When La2Pt3CuAs4 (space group P-4m2) is calculated with r2SCAN, the formation energy is -1.0 eV/atom.
When Ba3SrMg8 (space group P3m1) is calculated with r2SCAN, the width of hyperbolic range is 0.00 eV and the mean interband ε2 from 800 to 2500 nm is 45.
We ran r²SCAN+rVV10 on C44H32 (space group P-1) and found that its nearest neighbours (C–H) is 1.08 Å and its nearest neighbours (C–C) is 1.22 Å.
When Mn3Pd2Pt3 (space group Cmmm) is calculated with r2SCAN, the sizes of spin moments (with spin-orbit coupling, Mn) is 4.08 μB and the net spin moment (with spin-orbit coupling) is 4.20 μB per formula unit.